Calculated properties

We ran harmonic transition-state theory on r2SCAN+rVV10//rev-vdW-DF2 on the reaction Ru(dmbd)(CO)3* → Ru(dmbd)(CO)2* + CO* on Ru(0001) precovered with 7.5 NH per nm² (1.59 nm² cell, dmbd: 2,3-dimethylbutadiene) (remark: the same calculation in rev-vdW-DF2 missed its lab check on clean surfaces' barriers; may be too fast, as any rise to the separated fragments isn't counted) and found that its 200 °C forward rate constant, log10(k/s⁻¹) is 12.1, its 300 °C forward rate constant, log10(k/s⁻¹) is 12.4, its 400 °C forward rate constant, log10(k/s⁻¹) is 12.7 and its common logarithm of the reaction probability per surface collision from the gas phase at 300 °C, layer blocking not included is 0.0.